Formula; Space group; Case; Method; Remark; Result
LiSrHTa2O7; Ama2, no. 40; ruthenium-for-tantalum substitution (Ru_Ta) (6-fold site), x_Ru = 25%; HSE06; -; "calculated energy of the lowest unoccupied state relative to the highest occupied state 1.088 eV; cell spin magnetic moment 3 μB"
Mo2WSe6; -; neutral molybdenum antisite on the selenium site (Mo_Se) (next to 2 Mo and 1 W) in a sheet, 27-atom supercell; AM05; -; calculated energy of the lowest unoccupied state relative to the highest occupied state 0.150 eV
InGa3P3As; R3m; neutral As-on-In antisite, 32-atom cell; LDA; -; calculated energy of the lowest unoccupied state relative to the highest occupied state 0.029 eV
SnCdCu2Te4; I-42m, no. 121; manganese-for-copper substitution (Mn_Cu), x_Mn = 10%; r2SCAN; doubtful: the moment doesn't fit the electron count, so bands are partly filled on this k-mesh; calculated energy of the lowest unoccupied state relative to the highest occupied state 0.000 eV
Sc5YN6; P4/mmm, no. 123; neutral yttrium antisite on the scandium site (Y_Sc) (site 3 of 3), 48-atom supercell; LDA; -; calculated energy of the lowest unoccupied state relative to the highest occupied state 0.017 eV
kusachiite (copper bismuth oxide); -; silicon-for-copper substitution (Si_Cu), 1-in-4 replacement; PBE0; not the ground state; "calculated energy of the lowest unoccupied state relative to the highest occupied state 2.040 eV; cell spin magnetic moment 1 μB; maximum local spin moment 0.721 μB"
W2MoSe2Te4; P-6m2; neutral W-on-Te antisite (site 2 of 2), 36-atom cell; HSE06; -; calculated energy of the lowest unoccupied state relative to the highest occupied state 0.000 eV
GaAl6P2As5; Imm2; neutral Al vacancy (site 1 of 6), 28-atom cell; HSE06; -; calculated energy of the lowest unoccupied state relative to the highest occupied state 0.000 eV